* ordered BiSI0.5Cl0.5 in #6: HSEsol (remark: doubtful: it includes the strain energy of another functional's geometry) alloy formation enthalpy from the P3m1 parent compounds BiSCl and BiSI 0.361 meV/atom